Relaxed structures from a DFT study of an O vacancy near the interface of amorphous Hf0.5Zr0.5O2 on amorphous SiO2

They can include metastable forms and reference structures, such as a clean host or a free molecule. Learned potentials proposed many of the starting structures, and made any amorphous part.

A reaction's end (HHf20O149Si35Zr20, charge +1), relaxed in r2SCAN:
225
Lattice="11 0 0 0 11 0 0 0 24.4819" pbc="T T T"
O 7.07 3.735 0.088
Hf 8.038 7.372 0.101
Si 8.016 2.407 0.193
Zr 3.29 10.766 0.247
O 0.774 8.692 0.434
O 1.228 3.309 0.548
O 7.051 1.284 0.938
Hf 4.336 7.6 0.928
O 9.334 2.832 1.081
Zr 10.649 4.685 1.141
O 6.255 7.983 1.227
Hf 10.807 10.3 1.228
O 1.589 0.275 1.295
O 9.073 8.761 1.343
O 8.722 5.891 1.467
Zr 7.299 10.116 1.464
O 3.999 0.87 1.884
O 9.118 0.186 1.975
O 3.354 9.231 1.956
Zr 2.275 2.157 2.067
O 0.659 5.962 2.306
O 4.249 3.344 2.483
O 3.455 6.702 2.514
Hf 5.713 1.943 2.713
O 0.255 9.129 2.93
O 5.863 10.803 2.934
O 0.286 1.693 2.994
O 7.424 3.015 2.976
Hf 9.313 1.942 3.085
Hf 7.895 4.994 3.143
O 9.84 4.187 3.221
Hf 1.716 7.695 3.271
O 7.582 9.144 3.272
O 1.785 3.659 3.43
Zr 9.382 8.271 3.358
Zr 3.73 10.48 3.544
O 5.958 5.465 3.611
Zr 3.925 5.007 3.666
O 2.608 1.076 3.96
O 8.229 0.634 4.34
O 8.355 6.656 4.281
Zr 0.398 5.07 4.357
O 10.968 7.18 4.461
O 2.715 8.815 4.61
O 5.401 1.7 4.663
O 2.213 6.045 4.676
Zr 6.731 10.119 4.848
Hf 1.166 2.063 4.987
O 10.034 2.383 5.187
O 4.726 10.175 5.25
O 9.281 9.117 5.277
O 3.902 3.906 5.399
O 7.646 4.417 5.405
O 6.197 8.187 5.466
O 0.335 0.217 5.57
Zr 6.544 6.222 5.614
O 4.499 6.318 5.628
O 1.272 3.922 5.871
Zr 9.258 0.397 6.056
O 10.191 5.364 6.058
Hf 4.187 8.375 6.2
Zr 9.848 7.381 6.251
Hf 4.479 2.198 6.364
O 2.456 1.641 6.639
Zr 9.076 3.671 6.553
Hf 2.773 5.179 6.65
O 7.348 10.68 6.707
O 8.066 6.758 7.071
Zr 0.964 10.101 7.068
O 8.436 1.86 7.186
O 0.503 8.056 7.228
O 2.88 9.692 7.391
O 4.905 0.569 7.578
O 5.935 2.907 7.631
O 3.209 7.013 7.553
O 9.933 10.303 7.697
O 3.433 3.693 8.019
O 5.152 8.723 7.965
O 0.061 3.006 8.143
O 1.239 5.538 8.101
Zr 6.808 1.02 8.231
O 5.78 5.722 8.194
O 8.84 4.253 8.496
O 1.026 0.361 8.63
Zr 1.872 2.223 8.57
Hf 7.745 5.961 8.916
Hf 1.721 7.418 8.893
Hf 4.061 10.332 9.007
Hf 5.108 3.986 9.332
Zr 10.842 4.621 9.339
Hf 4.924 7.336 9.399
O 3.366 1.229 9.616
O 9.644 6.411 9.616
O 6.131 10.467 9.611
O 8.459 1.112 9.689
O 3.242 8.502 9.748
Zr 10.189 10.825 9.672
O 6.979 7.547 9.846
O 0.467 8.894 9.752
O 3.787 5.784 10.032
O 5.984 2.197 10.113
O 6.917 4.611 10.295
O 1.407 3.56 10.406
O 1.089 6.296 10.584
O 9.086 9.324 10.584
Hf 7.971 2.848 10.68
Zr 7.091 9.389 10.938
O 10.983 0.955 11.03
O 9.816 3.685 11.004
Zr 10.394 7.74 10.972
O 4.013 3.618 11.107
O 5.239 8.243 11.386
O 4.04 10.521 11.369
Hf 4.196 1.631 11.495
Hf 2.591 5.051 11.53
H 7.839 6.566 11.826
Hf 0.275 2.614 11.986
O 8.428 7.222 12.233
Si 4.301 9.229 12.314
O 2.387 1.859 12.437
O 7.439 10.699 12.364
O 7.903 2.268 12.514
O 0.17 7.785 12.74
O 5.48 1.444 12.952
O 0.968 4.342 13.088
O 3.421 5.85 13.134
O 2.992 8.653 13.075
Si 7.031 1.052 13.168
O 5.354 9.599 13.517
O 0.301 1.819 13.821
Si 1.839 1.367 13.921
Si 8.097 7.377 13.915
O 1.983 10.793 14.05
Si 10.984 7.607 14.322
O 9.601 4.053 14.382
O 7.772 5.868 14.386
Si 6.208 8.56 14.434
Si 2.364 9.298 14.443
Si 0.18 4.532 14.537
Si 4.245 5.969 14.511
O 5.262 7.245 14.549
O 9.421 7.997 14.602
O 7.371 0.884 14.734
O 5.022 4.552 14.714
O 0.242 6.117 14.816
O 2.757 2.119 14.993
O 1.047 8.578 15.023
Si 8.402 4.677 15.3
O 3.454 9.294 15.633
O 6.88 9.441 15.637
O 7.184 3.745 15.852
O 0.703 3.854 15.898
O 3.393 6.205 15.887
Si 7.586 10.893 15.972
Si 5.569 3.858 16.083
O 4.902 2.406 16.388
O 9.158 10.934 16.39
Si 3.347 1.962 16.489
O 9.158 5.301 16.578
O 3.018 0.474 16.996
O 0.266 1.447 16.973
Si 3.362 9.914 17.127
Si 0.867 2.954 17.226
O 6.838 0.379 17.315
O 5.065 4.795 17.328
Si 4.158 6.153 17.328
O 2.471 2.906 17.475
Si 9.967 0.682 17.586
O 5.23 7.353 17.558
O 4.757 9.883 17.857
O 2.376 9.007 18.022
Si 8.894 5.707 18.111
O 7.552 6.542 18.195
O 9.13 1.846 18.377
Si 6.148 10.395 18.381
O 3.061 6.411 18.491
O 0.134 3.516 18.566
O 10.125 6.606 18.614
Si 6.403 7.522 18.669
O 6.989 9.034 18.665
O 10.322 10.58 18.719
O 8.69 4.377 18.996
Si 2.583 7.841 19.137
Si 9.684 3.132 19.206
O 5.924 0.213 19.734
O 1.182 7.615 19.837
Si 10.642 7.25 19.991
O 5.904 7.101 20.158
Si 9.869 10.216 20.232
O 3.632 8.353 20.279
O 9.852 8.611 20.383
O 8.399 10.77 20.607
O 9.705 2.858 20.818
Si 7.002 0.529 20.872
O 7.214 2.117 20.927
O 10.455 6.164 21.189
Si 4.729 7.562 21.177
O 10.934 10.925 21.233
Si 8.379 2.865 21.755
O 3.963 6.299 21.835
O 7.842 4.341 22.125
O 6.332 0.051 22.256
O 5.404 8.549 22.3
O 1.074 7.5 22.642
Si 0.46 0.351 22.686
O 1.034 1.884 22.688
Si 10.687 6.597 22.734
O 5.223 4.226 22.789
O 2.622 4.13 22.885
Si 3.905 5.156 22.994
O 1.753 10.288 23.015
Si 6.114 9.74 23.137
O 8.556 2.065 23.173
Si 6.711 4.645 23.252
O 9.457 7.468 23.254
Si 1.991 2.826 23.616
O 6.782 6.19 23.626
Si 1.625 8.672 23.573
O 10.821 5.364 23.789
O 10.451 0.047 23.881
O 7.499 9.334 23.882
O 3.2 8.611 23.971
O 3.104 1.818 24.248
O 3.954 5.923 24.415
O 5.258 10.208 24.46

A reaction's end (HHf20O149Si35Zr20, charge +1), relaxed in r2SCAN:
225
Lattice="11 0 0 0 11 0 0 0 24.4819" pbc="T T T"
O 7.063 3.742 0.069
Hf 8.014 7.38 0.104
Si 8.009 2.417 0.18
Zr 3.279 10.764 0.262
O 0.763 8.689 0.454
O 1.203 3.323 0.559
O 7.048 1.295 0.932
Hf 4.309 7.588 0.945
O 9.318 2.843 1.083
Zr 10.624 4.692 1.153
O 6.224 7.991 1.214
O 1.576 0.271 1.318
O 9.057 8.768 1.343
Hf 10.793 10.297 1.25
O 8.689 5.925 1.507
Zr 7.29 10.13 1.464
O 3.991 0.875 1.894
O 9.103 0.192 1.983
O 3.361 9.242 1.96
Zr 2.261 2.161 2.071
O 0.633 5.962 2.325
O 4.232 3.346 2.496
O 3.426 6.703 2.537
Hf 5.699 1.946 2.732
O 0.222 9.113 2.947
O 5.859 10.808 2.945
O 0.264 1.708 2.998
O 7.404 3.023 2.987
Hf 9.29 1.951 3.089
O 9.814 4.192 3.229
Hf 7.865 5.004 3.18
Hf 1.681 7.684 3.297
O 7.554 9.118 3.261
O 1.776 3.662 3.446
Zr 9.35 8.241 3.354
Zr 3.72 10.486 3.55
Zr 3.894 5 3.686
O 5.928 5.459 3.652
O 2.587 1.074 3.956
O 8.202 0.63 4.336
O 8.335 6.644 4.328
Zr 0.366 5.058 4.384
O 10.937 7.167 4.48
O 2.681 8.828 4.622
O 5.369 1.71 4.678
O 2.178 6.043 4.699
Zr 6.728 10.081 4.852
Hf 1.15 2.064 4.984
O 10.011 2.393 5.199
O 9.235 9.105 5.273
O 4.723 10.162 5.25
O 3.898 3.912 5.428
O 7.616 4.4 5.441
O 0.316 0.218 5.545
O 6.174 8.159 5.487
O 4.446 6.326 5.647
Zr 6.498 6.192 5.679
O 1.26 3.914 5.888
Zr 9.242 0.399 6.043
O 10.164 5.349 6.087
Hf 4.152 8.376 6.205
Zr 9.808 7.372 6.264
Hf 4.473 2.201 6.393
O 2.448 1.635 6.631
Zr 9.045 3.658 6.596
Hf 2.753 5.192 6.668
O 7.33 10.657 6.716
Zr 0.956 10.096 7.039
O 8.046 6.727 7.096
O 8.405 1.839 7.183
O 0.474 8.063 7.228
O 2.863 9.695 7.394
O 4.884 0.558 7.61
O 3.188 7.019 7.599
O 5.925 2.872 7.693
O 9.935 10.32 7.668
O 3.41 3.68 8.023
O 5.12 8.738 7.96
O 0.033 3.009 8.148
O 1.21 5.545 8.101
O 5.762 5.705 8.152
Zr 6.802 0.947 8.261
Zr 1.835 2.23 8.544
O 1.025 0.365 8.609
O 8.804 4.212 8.566
Hf 1.656 7.436 8.926
Hf 7.727 5.972 8.958
Hf 4.073 10.297 9.017
Hf 5.077 3.99 9.34
Zr 10.835 4.638 9.356
Hf 4.875 7.316 9.368
O 3.336 1.225 9.637
O 9.65 6.428 9.566
Zr 10.189 10.846 9.64
O 8.449 1.177 9.68
O 6.905 7.576 9.75
O 6.128 10.422 9.678
O 3.207 8.499 9.764
O 0.425 8.909 9.782
O 3.783 5.744 10.028
O 5.932 2.177 10.198
O 6.856 4.602 10.269
O 1.403 3.555 10.398
O 9.026 9.364 10.387
Hf 7.978 2.907 10.63
O 1.059 6.274 10.585
O 10.965 0.954 11.039
O 9.818 3.689 11.039
Zr 10.268 7.762 11.004
Zr 7.13 9.246 11.017
O 3.994 3.609 11.145
Hf 4.196 1.628 11.392
O 5.188 8.183 11.387
O 4.02 10.516 11.407
Hf 2.563 5.064 11.545
Hf 0.294 2.611 11.979
O 8.407 7.595 12.104
Si 4.265 9.178 12.292
O 2.418 1.849 12.418
O 7.564 10.683 12.368
O 7.806 2.339 12.496
O 0.191 7.735 12.714
O 5.511 1.221 13.093
O 1.002 4.335 13.09
O 3.411 5.886 13.121
O 2.975 8.621 13.088
Si 7.212 1.018 13.17
H 5.181 0.402 13.53
O 5.344 9.605 13.489
Si 8.127 7.433 13.707
O 0.33 1.809 13.815
Si 1.869 1.367 13.902
O 2.042 10.797 14.034
O 7.827 5.887 14.146
Si 10.968 7.603 14.299
O 9.632 4.07 14.37
Si 6.251 8.546 14.395
Si 2.348 9.289 14.443
Si 0.205 4.547 14.536
Si 4.242 5.998 14.493
O 5.271 7.263 14.545
O 9.409 7.97 14.575
O 7.511 0.885 14.738
O 4.995 4.566 14.68
O 0.29 6.127 14.819
O 2.807 2.118 14.962
O 1.007 8.611 15.002
Si 8.399 4.774 15.184
O 3.439 9.281 15.632
O 6.898 9.458 15.593
O 7.194 3.83 15.761
O 0.715 3.847 15.895
O 3.4 6.233 15.877
Si 5.586 3.896 16.041
Si 7.663 10.861 15.975
O 4.948 2.425 16.345
O 9.226 10.872 16.409
Si 3.392 1.977 16.464
O 9.087 5.462 16.474
O 3.07 0.488 16.971
O 0.322 1.424 16.966
Si 3.381 9.922 17.118
Si 0.905 2.942 17.214
O 6.89 0.366 17.294
O 5.074 4.812 17.296
Si 4.169 6.174 17.315
O 2.512 2.917 17.447
Si 10.034 0.648 17.591
O 5.252 7.359 17.56
O 4.791 9.884 17.817
Si 8.892 5.723 18.048
O 2.391 9.038 18.033
O 7.554 6.53 18.28
O 9.181 1.806 18.369
Si 6.175 10.396 18.36
O 3.073 6.434 18.48
O 0.177 3.491 18.561
O 10.137 6.582 18.594
Si 6.404 7.527 18.692
O 7.005 9.034 18.667
O 10.394 10.561 18.734
O 8.713 4.338 18.85
Si 2.58 7.855 19.135
Si 9.708 3.121 19.167
O 5.938 0.226 19.704
O 1.175 7.612 19.819
Si 10.636 7.235 19.975
O 5.88 7.124 20.176
Si 9.886 10.202 20.232
O 3.61 8.368 20.293
O 9.843 8.596 20.369
O 8.414 10.774 20.569
Si 7.017 0.53 20.847
O 9.696 2.902 20.787
O 7.223 2.118 20.908
O 10.45 6.163 21.187
Si 4.704 7.577 21.194
O 10.927 10.907 21.259
Si 8.376 2.884 21.735
O 3.938 6.312 21.851
O 7.818 4.353 22.099
O 6.35 0.046 22.228
O 5.38 8.562 22.316
O 1.05 7.512 22.65
Si 0.447 0.348 22.709
O 1.014 1.884 22.703
Si 10.662 6.606 22.733
O 5.204 4.234 22.782
O 2.602 4.131 22.891
Si 3.885 5.158 23
O 1.744 10.29 23.039
Si 6.104 9.757 23.134
O 8.562 2.09 23.158
Si 6.695 4.652 23.237
O 9.427 7.475 23.245
Si 1.967 2.833 23.629
O 6.768 6.195 23.62
Si 1.61 8.671 23.59
O 10.788 5.381 23.802
O 10.436 0.046 23.902
O 7.482 9.344 23.889
O 3.186 8.605 23.986
O 3.076 1.828 24.275
O 3.934 5.911 24.429
O 5.248 10.256 24.442

A reaction's end (HHf20O149Si35Zr20, charge +1), relaxed in r2SCAN:
225
Lattice="11 0 0 0 11 0 0 0 24.4819" pbc="T T T"
O 7.06 3.743 0.077
Hf 8.025 7.376 0.119
Si 8.008 2.418 0.193
Zr 3.28 10.772 0.255
O 0.761 8.698 0.447
O 1.213 3.316 0.555
O 7.043 1.294 0.933
Hf 4.321 7.605 0.942
O 9.322 2.842 1.085
Zr 10.635 4.69 1.162
O 6.24 7.987 1.227
O 1.582 0.278 1.302
Hf 10.796 10.306 1.251
O 9.065 8.768 1.351
O 8.704 5.912 1.501
Zr 7.295 10.126 1.472
O 3.994 0.878 1.886
O 9.103 0.196 1.98
O 3.356 9.244 1.96
Zr 2.264 2.163 2.073
O 0.647 5.967 2.321
O 4.237 3.353 2.489
O 3.442 6.713 2.528
Hf 5.704 1.951 2.717
O 0.238 9.126 2.945
O 5.865 10.809 2.938
O 0.271 1.693 2.991
O 7.412 3.023 2.982
Hf 9.302 1.951 3.094
O 9.83 4.191 3.232
Hf 7.879 5.002 3.183
Hf 1.699 7.694 3.294
O 7.57 9.131 3.274
O 1.767 3.657 3.439
Zr 9.369 8.255 3.369
Zr 3.73 10.49 3.548
O 5.945 5.471 3.639
Zr 3.921 5.014 3.678
O 2.596 1.078 3.955
O 8.222 0.633 4.343
O 8.353 6.653 4.325
Zr 0.386 5.069 4.379
O 10.956 7.176 4.481
O 2.693 8.833 4.622
O 5.381 1.704 4.661
O 2.202 6.049 4.687
Zr 6.736 10.101 4.856
Hf 1.161 2.07 4.989
O 10.027 2.394 5.195
O 4.732 10.165 5.245
O 9.264 9.109 5.285
O 3.902 3.912 5.405
O 7.635 4.41 5.417
O 0.328 0.221 5.547
O 6.195 8.171 5.483
O 4.477 6.323 5.646
Zr 6.528 6.207 5.679
O 1.273 3.925 5.881
Zr 9.257 0.399 6.054
O 10.184 5.357 6.081
Hf 4.176 8.378 6.204
Zr 9.827 7.373 6.276
Hf 4.479 2.204 6.371
O 2.458 1.643 6.628
Zr 9.062 3.669 6.577
Hf 2.774 5.188 6.663
O 7.352 10.668 6.715
Zr 0.973 10.089 7.028
O 8.06 6.731 7.104
O 8.429 1.852 7.188
O 0.505 8.055 7.223
O 2.881 9.691 7.386
O 4.906 0.566 7.575
O 5.939 2.898 7.639
O 3.22 7.017 7.591
O 9.953 10.306 7.68
O 3.432 3.693 8.014
O 5.141 8.743 7.955
O 0.062 3.002 8.147
O 1.244 5.544 8.102
Zr 6.808 1 8.242
O 5.79 5.716 8.176
O 8.836 4.235 8.527
O 1.061 0.347 8.601
Zr 1.875 2.221 8.563
Hf 1.698 7.431 8.912
Hf 7.758 5.963 8.98
Hf 4.057 10.339 9.005
Hf 5.117 3.98 9.327
Zr 10.848 4.628 9.333
Hf 4.904 7.338 9.37
O 9.695 6.448 9.521
O 3.381 1.254 9.605
O 6.123 10.457 9.63
Zr 10.234 10.822 9.649
O 8.47 1.116 9.682
O 6.93 7.581 9.77
O 3.239 8.509 9.763
O 0.464 8.901 9.77
O 3.793 5.781 10.035
O 5.987 2.184 10.123
O 6.903 4.585 10.279
O 1.416 3.571 10.409
O 9.107 9.361 10.531
O 1.084 6.287 10.588
Hf 7.989 2.839 10.669
Zr 7.134 9.327 10.908
O 0.021 0.977 10.999
O 9.823 3.696 11.015
Zr 10.353 7.724 11
O 4.022 3.625 11.113
O 5.244 8.27 11.431
O 3.986 10.541 11.357
Hf 4.219 1.644 11.479
Hf 2.596 5.057 11.516
Hf 0.285 2.621 11.978
O 8.523 7.33 12.088
Si 4.253 9.251 12.284
O 2.403 1.873 12.43
O 7.368 10.601 12.404
O 7.947 2.181 12.49
O 0.24 7.744 12.743
O 5.495 1.448 12.951
Si 7.033 1.004 13.15
O 0.982 4.341 13.105
O 3.429 5.879 13.127
O 2.961 8.645 13.066
H 7.182 8.301 13.642
O 5.194 9.69 13.587
Si 8.309 7.255 13.657
O 0.314 1.804 13.812
Si 1.861 1.388 13.91
O 2.059 10.821 14.087
O 7.736 5.908 14.298
Si 0.035 7.598 14.321
O 9.601 4.129 14.366
Si 2.374 9.306 14.44
Si 0.198 4.546 14.546
Si 4.24 5.965 14.499
O 5.319 7.226 14.564
O 9.441 7.926 14.585
Si 5.94 8.683 14.563
O 7.371 0.838 14.727
O 5.013 4.554 14.706
O 0.323 6.125 14.86
O 2.764 2.168 14.981
O 1.042 8.623 15.034
Si 8.384 4.742 15.261
O 3.484 9.242 15.638
O 6.88 9.391 15.648
O 7.185 3.792 15.821
O 0.668 3.829 15.909
O 3.408 6.234 15.878
Si 7.594 10.877 15.976
Si 5.57 3.87 16.075
O 4.914 2.415 16.384
O 9.156 10.889 16.406
Si 3.356 1.969 16.468
O 9.107 5.412 16.532
O 3.036 0.463 16.933
O 0.272 1.41 16.975
Si 3.359 9.909 17.124
Si 0.865 2.923 17.226
O 6.818 0.359 17.298
O 5.062 4.805 17.319
Si 4.164 6.169 17.326
O 2.47 2.884 17.473
O 5.249 7.361 17.547
Si 9.975 0.648 17.596
O 4.747 9.88 17.867
O 2.36 9.02 18.02
Si 8.887 5.717 18.096
O 7.551 6.544 18.267
O 9.13 1.812 18.375
Si 6.138 10.398 18.393
O 3.067 6.434 18.483
O 0.138 3.481 18.568
O 10.13 6.584 18.622
Si 6.395 7.528 18.693
O 6.981 9.041 18.677
O 10.331 10.553 18.731
O 8.686 4.346 18.912
Si 2.568 7.854 19.14
Si 9.676 3.113 19.189
O 5.917 0.232 19.732
O 1.169 7.613 19.832
Si 10.632 7.238 20.002
O 5.865 7.113 20.168
Si 9.861 10.204 20.246
O 3.607 8.373 20.285
O 9.836 8.598 20.389
O 8.388 10.766 20.596
O 9.686 2.877 20.804
Si 6.998 0.534 20.876
O 7.209 2.12 20.924
O 10.45 6.159 21.202
Si 4.697 7.578 21.194
O 10.915 10.92 21.25
Si 8.368 2.879 21.754
O 3.929 6.314 21.846
O 7.821 4.353 22.111
O 6.328 0.052 22.255
O 5.384 8.562 22.306
Si 0.444 0.353 22.703
O 1.016 1.888 22.696
Si 10.67 6.602 22.749
O 1.055 7.511 22.651
O 5.207 4.244 22.783
O 2.604 4.135 22.89
Si 3.884 5.164 23.003
O 1.74 10.292 23.023
Si 6.105 9.747 23.146
O 8.553 2.082 23.169
Si 6.696 4.658 23.248
O 9.436 7.473 23.257
Si 1.973 2.831 23.624
O 6.772 6.201 23.626
Si 1.61 8.678 23.586
O 10.801 5.374 23.807
O 10.437 0.049 23.898
O 7.488 9.338 23.888
O 3.186 8.614 23.979
O 3.088 1.824 24.252
O 3.938 5.926 24.424
O 5.248 10.223 24.461

A reaction's end (HHf20O149Si35Zr20, charge +1), relaxed in r2SCAN:
225
Lattice="11 0 0 0 11 0 0 0 24.4819" pbc="T T T"
O 7.054 3.731 0.081
Hf 8.012 7.366 0.115
Si 8.002 2.407 0.196
Zr 3.272 10.756 0.264
O 0.766 8.68 0.453
O 1.204 3.312 0.56
O 7.039 1.285 0.944
Hf 4.307 7.582 0.945
O 9.312 2.831 1.097
Zr 10.618 4.678 1.157
O 6.223 7.976 1.227
Hf 10.784 10.285 1.24
O 1.563 0.268 1.311
O 9.054 8.757 1.35
O 8.685 5.909 1.516
Zr 7.28 10.115 1.474
O 3.979 0.864 1.9
O 9.098 0.18 1.984
O 3.348 9.232 1.956
Zr 2.252 2.15 2.078
O 0.628 5.949 2.326
O 4.226 3.336 2.501
O 3.421 6.686 2.53
Hf 5.692 1.935 2.734
O 0.22 9.107 2.944
O 0.254 1.687 3.015
O 7.397 3.013 2.998
O 5.848 10.794 2.95
Hf 9.28 1.936 3.1
O 9.81 4.178 3.239
Hf 7.863 4.995 3.197
Hf 1.675 7.671 3.288
O 7.547 9.11 3.271
O 1.763 3.648 3.447
Zr 9.347 8.24 3.363
Zr 3.713 10.472 3.552
Zr 3.892 4.989 3.691
O 5.924 5.449 3.667
O 2.576 1.058 3.966
O 8.193 0.616 4.344
O 8.335 6.64 4.338
Zr 0.361 5.047 4.386
O 10.935 7.16 4.481
O 2.696 8.801 4.605
O 5.364 1.694 4.678
O 2.172 6.027 4.697
Zr 6.715 10.072 4.864
Hf 1.136 2.041 4.995
O 9.997 2.374 5.209
O 9.227 9.1 5.281
O 4.71 10.162 5.26
O 3.887 3.889 5.428
O 7.619 4.397 5.45
O 6.154 8.148 5.492
O 0.303 0.203 5.598
Zr 6.484 6.18 5.696
O 4.432 6.312 5.654
O 1.252 3.894 5.888
Zr 9.219 0.386 6.061
O 10.162 5.342 6.092
Hf 4.13 8.375 6.201
Zr 9.801 7.365 6.262
Hf 4.463 2.171 6.391
O 2.431 1.604 6.648
Zr 9.047 3.647 6.604
Hf 2.744 5.173 6.665
O 7.316 10.65 6.724
O 8.041 6.73 7.105
Zr 0.924 10.117 7.121
O 8.385 1.836 7.197
O 0.457 8.069 7.237
O 2.842 9.712 7.387
O 4.893 0.535 7.625
O 3.169 7.008 7.599
O 5.909 2.864 7.667
O 9.888 10.312 7.706
O 3.402 3.669 8.017
O 5.103 8.744 7.962
O 0.02 2.999 8.148
O 1.198 5.522 8.1
O 5.763 5.695 8.13
Zr 6.791 0.957 8.284
Zr 1.847 2.228 8.553
O 8.786 4.211 8.575
O 0.976 0.376 8.716
Hf 1.607 7.406 8.926
Hf 7.717 5.97 8.961
Hf 4.048 10.287 9.028
Hf 5.064 3.951 9.344
Hf 4.817 7.274 9.308
Zr 10.819 4.615 9.365
O 3.344 1.22 9.611
O 9.632 6.422 9.588
O 8.431 1.177 9.697
O 3.142 8.473 9.718
Zr 10.131 10.822 9.684
O 6.895 7.59 9.757
O 0.353 8.884 9.787
O 6.14 10.395 9.759
O 3.75 5.696 10.002
O 5.948 2.177 10.146
O 6.831 4.616 10.273
O 1.385 3.493 10.398
O 8.967 9.388 10.54
Hf 7.96 2.923 10.638
O 1.036 6.235 10.596
O 9.823 3.679 11.035
Zr 10.242 7.746 11.043
Zr 7.019 9.15 11.07
O 3.981 3.571 11.156
O 10.703 0.85 11.252
O 5.075 8.068 11.273
O 3.96 10.454 11.329
Hf 4.186 1.582 11.458
Hf 2.559 5.024 11.543
Hf 0.273 2.563 11.985
O 8.406 7.545 12.169
Si 4.291 9.145 12.215
H 8.72 0.008 12.288
O 2.356 1.758 12.414
O 7.839 2.404 12.517
O 7.785 10.818 12.47
O 0.23 7.776 12.724
O 5.502 1.254 12.903
O 1.003 4.288 13.075
O 3.406 5.892 13.102
O 5.677 9.485 13.112
Si 7.062 1.179 13.214
O 3.094 8.673 13.165
Si 8.193 7.397 13.787
Si 1.83 1.335 13.927
O 0.308 1.836 13.855
O 1.908 10.759 14.1
O 7.858 5.867 14.221
Si 0.04 7.571 14.309
Si 6.326 8.545 14.345
O 9.632 4.025 14.383
Si 0.21 4.49 14.525
Si 4.257 6.04 14.46
O 5.26 7.334 14.474
Si 2.394 9.298 14.497
O 9.487 7.952 14.619
O 5.037 4.625 14.67
O 7.383 1.032 14.776
O 0.306 6.072 14.777
O 2.794 2.082 14.965
O 1.121 8.5 15.052
Si 8.425 4.73 15.228
O 6.813 9.57 15.515
O 3.514 9.362 15.656
O 7.195 3.822 15.799
O 3.423 6.284 15.846
O 0.718 3.829 15.9
Si 5.584 3.925 16.037
Si 7.561 10.963 15.967
O 4.931 2.465 16.328
O 9.131 10.955 16.391
Si 3.389 1.99 16.467
O 9.141 5.39 16.517
O 3.102 0.516 17.032
O 0.291 1.421 16.983
Si 0.891 2.934 17.226
Si 3.392 9.949 17.164
O 6.794 0.401 17.312
O 5.064 4.837 17.289
Si 4.181 6.21 17.29
O 2.498 2.921 17.45
O 5.28 7.383 17.517
Si 9.976 0.67 17.589
O 4.756 9.861 17.943
O 2.364 9.051 18.024
Si 8.906 5.718 18.072
O 7.567 6.543 18.242
O 9.148 1.832 18.387
Si 6.161 10.402 18.399
O 3.088 6.468 18.455
O 0.163 3.493 18.569
O 10.144 6.592 18.604
O 7.034 9.052 18.634
Si 6.422 7.546 18.661
O 10.322 10.557 18.712
O 8.71 4.363 18.919
Si 2.577 7.871 19.129
Si 9.701 3.131 19.196
O 5.95 0.213 19.755
O 1.182 7.604 19.825
Si 10.643 7.236 19.988
O 5.883 7.152 20.142
Si 9.879 10.203 20.233
O 3.603 8.375 20.294
O 9.855 8.599 20.381
O 8.417 10.766 20.62
O 9.708 2.893 20.813
Si 7.026 0.532 20.892
O 7.232 2.12 20.93
O 10.449 6.159 21.192
Si 4.711 7.583 21.177
O 10.945 10.915 21.233
Si 8.387 2.882 21.758
O 3.961 6.306 21.833
O 7.831 4.351 22.122
O 6.353 0.061 22.274
O 5.388 8.567 22.301
Si 0.451 0.34 22.697
O 1.018 1.876 22.704
Si 10.66 6.595 22.741
O 1.049 7.497 22.654
O 5.208 4.225 22.781
O 2.606 4.125 22.889
Si 3.89 5.155 22.989
O 1.744 10.279 23.032
Si 6.102 9.749 23.147
O 8.565 2.082 23.177
Si 6.694 4.644 23.249
O 9.426 7.463 23.256
Si 1.972 2.826 23.63
O 6.762 6.187 23.63
Si 1.611 8.662 23.587
O 10.784 5.366 23.806
O 10.435 0.025 23.885
O 7.479 9.329 23.9
O 3.187 8.597 23.98
O 3.079 1.819 24.274
O 3.934 5.913 24.415
O 5.242 10.229 24.46
